crystal	case	theory	remark	result
SiO2 (amorphous, 4.1 surface OH per nm²)	C atom (bonded to 3 H and N; one of 8 alike) of intact adsorbed Zr(NMe2)4, surface coverage 0.69 nm⁻²	PBEsol ΔSCF on r²SCAN+rVV10 geometries	its lab check passed, but had no case like this; one small patch, and a learned potential made the glass; the surface is metastable, as it has a lower form; at best metastable, as a reacted form is lower	core-level C 1s binding energy (from the vacuum level of the adsorbate-free surface, calibrated to one measured line) 290.65 eV
bare TiN(100)	C atom (bonded to 2 H, C and S) of intact adsorbed BuSH, coverage 0.86 per nm²	r²SCAN ΔSCF on r²SCAN+rVV10 geometries	its lab check passed, but had no case like this; the hole is probably overscreened in this small cell	core-level C 1s binding energy (from the Fermi level, calibrated to one measured line) 286.51 eV
clean α-Al2O3(0001)	C atom (bonded to 3 H and C; C-C 1.52 Å; one of 3 alike) of intact adsorbed W(NtBu)2(NMe2)2, surface coverage 0.73 nm⁻²	r²SCAN ΔSCF on r²SCAN+rVV10 geometries	its lab check passed, but had no case like this	core-level C 1s binding energy (from the vacuum level of the adsorbate-free surface, calibrated to one measured line) 290.15 eV
bare Ge(100) p(2×2) surface with tilted dimers	C atom (bonded to H and 2 O) of intact adsorbed HCOOH, surface coverage 0.78 nm⁻²	HSE06 ΔSCF on r²SCAN+rVV10 geometries	less sure, as electrons probably drifted into a level that the hole pulls down	core-level C 1s binding energy (from the vacuum level of the adsorbate-free surface, calibrated to one measured line) 293.60 eV
fluorinated monoclinic HfO2(-111), with 18.3 F per nm²	C atom (in CH3; bonded to 3 H, and to Hf of the surface) of reacted InMe3 (split into C2H6In (on F) and CH3 (on Hf)), coverage 0.76 per nm²	PBEsol ΔSCF on r²SCAN+rVV10 geometries	its lab check passed, but had no case like this; the surface is metastable, as it has a lower form; other products may be lower	core-level C 1s binding energy (from the vacuum level of the adsorbate-free surface, calibrated to one measured line) 290.09 eV
(2×2)-O/Ru(0001) (0.25 ML, hcp hollow)	C atom (bonded to H, 2 C and Co; one of 5 alike) of intact adsorbed CoCp(CO)2, surface coverage 0.99 nm⁻²	PBEsol ΔSCF on r²SCAN+rVV10 geometries	its lab check passed, but had no case like this	core-level C 1s binding energy (from the Fermi level, calibrated to one measured line) 284.57 eV
Mo(110) (clean surface)	C atom (bonded to H, 2 C and Hf; one of 5 alike) of intact adsorbed HfCp(NMe2)3, surface coverage 0.89 nm⁻²	PBEsol ΔSCF on r²SCAN+rVV10 geometries	its lab check passed, but had no case like this; the hole is probably overscreened in this small cell; a charge-transfer final state, so the main line may lie higher	core-level C 1s binding energy (from the Fermi level, calibrated to one measured line) 285.28 eV
clean RuAl(110) surface	C atom (in C4F3; bonded to F and 2 C, and to Ru of the surface) of reacted hexafluorobutadiene (split into 3 × F (on Al and Ru) and C4F3 (on Al and Ru)), surface coverage 1.00 nm⁻²	r²SCAN ΔSCF on r²SCAN+rVV10 geometries	its lab check passed, but had no case like this; other products may be lower	core-level C 1s binding energy (from the Fermi level, calibrated to one measured line) 286.35 eV
gaseous (3-aminopropyl)triethoxysilane (APTES)	C atom (bonded to 3 H and C; one of 3 alike), isolated gas-phase molecule	r²SCAN ΔSCF on r²SCAN+rVV10 geometries	-	core-level C 1s binding energy (from the vacuum level, calibrated to one measured line) 290.28 eV; core-level C 1s binding-energy shift (relative to C bonded to 4 H in gaseous CH4) -0.56 eV; initial-state part of the C 1s shift (relative to C bonded to 4 H in gaseous CH4) 0.06 eV; final-state (screening) part of the C 1s shift (relative to C bonded to 4 H in gaseous CH4) -0.62 eV
bare Si(100) p(2×2) surface with tilted dimers	C atom (in C2H6B; bonded to 3 H and B; one of 2 alike) of reacted BMe3 (split into C2H6B (on Si) and CH3 (on Si)), surface coverage 0.85 nm⁻²	HSE06 ΔSCF on r²SCAN+rVV10 geometries	its lab check passed, but had no case like this; other products may be lower	core-level C 1s binding energy (from the vacuum level of the adsorbate-free surface, calibrated to one measured line) 289.26 eV
Al(111) (clean surface)	C atom (in CH3; bonded to 3 H, and to Al of the surface) of reacted InMe3 (split into C2H6In (on Al) and CH3 (on Al)), surface coverage 0.91 nm⁻²	RPBE ΔSCF on r²SCAN+rVV10 geometries	its lab check passed, but had no case like this; other products may be lower	core-level C 1s binding energy (from the Fermi level, calibrated to one measured line) 283.18 eV
β-Si3N4(0001) slab terminated by 6.0 NH2 and 6.0 NH per square nanometer of surface	C atom (in C12H27HfO3; bonded to O and 3 C; one of 3 alike) of the adsorbed product of the step N-H* + Hf(OtBu)4 → N-Hf(OtBu)3* + tBuOH, surface coverage 0.67 nm⁻²	r²SCAN ΔSCF on r²SCAN+rVV10 geometries	its lab check passed, but had no case like this; the product may have lower forms	core-level C 1s binding energy (from the vacuum level of the adsorbate-free surface, calibrated to one measured line) 290.69 eV
NiSi(010) (clean surface, Pnma indexing, b = shortest axis)	C atom (in CO; bonded to O, and to Ni of the surface) of reacted Mo(CO)6 (split into C5MoO5 (on Ni and Si) and CO (on Ni)), surface coverage 0.89 nm⁻²	PBEsol ΔSCF on r²SCAN+rVV10 geometries	its lab check passed, but had no case like this; the thin slab distorts; the surface is metastable, as it has a lower form; other products may be lower	core-level C 1s binding energy (from the Fermi level, calibrated to one measured line) 286.33 eV
hydroxylated MgO(111), with 13.1 bridging OH per nm²	C atom (bonded to 3 H and Al; one of 3 alike) of intact adsorbed AlMe3, coverage 1.09 per nm²	r²SCAN ΔSCF on r²SCAN+rVV10 geometries	its lab check passed, but had no case like this	core-level C 1s binding energy (from the vacuum level of the adsorbate-free surface, calibrated to one measured line) 286.38 eV
(2×2) phase of fcc-site O on Ir(111) at 1/4 ML coverage	C atom (in CO; bonded to O, and to 3 Ir of the surface) of reacted Mo(CO)6 (split into C5MoO5 (on Ir and O) and CO (on Ir)), surface coverage 0.98 nm⁻²	r²SCAN ΔSCF on r²SCAN+rVV10 geometries	its lab check passed, but had no case like this; other products may be lower	core-level C 1s binding energy (from the Fermi level, calibrated to one measured line) 285.49 eV
gaseous tris(cyclopentadienyl)yttrium (YCp3)	C atom (bonded to H, 2 C and Y; one of 15 alike), isolated molecule	PBEsol ΔSCF on r²SCAN+rVV10 geometries	its lab check passed, but lacked some of these elements	core-level C 1s binding energy (from the vacuum level, calibrated to one measured line) 289.74 eV; core-level C 1s binding-energy shift (relative to C bonded to 4 H in gaseous CH4) -1.10 eV
InGaZnO4 (amorphous, 6.9 surface OH per nm²)	C atom (bonded to H and 2 C; one of 5 alike) of intact adsorbed aniline, surface coverage 0.86 nm⁻²	r²SCAN ΔSCF on r²SCAN+rVV10 geometries	its lab check passed, but had no case like this; one small patch, and a learned potential made the glass; the surface is metastable, as it has a lower form	core-level C 1s binding energy (from the vacuum level of the adsorbate-free surface, calibrated to one measured line) 289.83 eV